DFT results

VW (Cmmm, orthorhombic) | LDA | DOS near E_F (about ±0.4 eV): 0.936 states/eV per atom
Y2Ag4Ga3Si (Amm2, orthorhombic) | HSEsol | atomic volume: 19 Å³ per atom
HfVS2Te2 (P-3m1) | rVV10 | formation energy per atom: -0.7 eV/atom
MgCdHgZnO4 (Cm, monoclinic) | PBEsol | formation energy per atom: -1.3 eV/atom
Pt5Cu (P4/mmm) | WC | DOS near E_F (about ±0.2 eV): 1.507 states/eV per atom
NiB (Pnma) | PBEsol (remark: without LO-TO splitting) | highest phonon wavenumber at q = 0 (without LO–TO splitting): 789 cm-1
BaCa2O3 (Immm, orthorhombic) | AM05 | softest optical mode frequency at q = 0 (negative if unstable): -103.7 cm-1
Zr3ZnC (Pm-3m, cubic) | PBEsol | softest optical mode frequency at q = 0 (negative if unstable): 119.1 cm-1